A Zr-on-Sc substitution (ZrSc) in BaSc2Te4 (Cmcm) (1 of 8 replaced) was studied in DFT-r2SCAN, where its a equals 4.351 Å, its length of lattice vector b equals 14.06 Å, its c lattice constant equals 14.80 Å, its mean dopant–neighbour distance over the 6 closest atoms equals 2.941 Å and its relative change in mean atomic volume equals -0.409 %.